## Ge3SnSe2Te2 (#99), +1.6% axial strain in the [110] direction
mBJ+SOC results
theoretical lowest direct bandgap: 0.473 eV

## BaSrAgAs (#216)
PET-MAD-S 1.6 (machine-learned potential) results
longitudinal sound velocity vl (polycrystalline): 3.356 km s⁻¹
polycrystalline transverse sound velocity: 1.851 km s⁻¹
elastic-constant Debye temperature TD: 196.3 K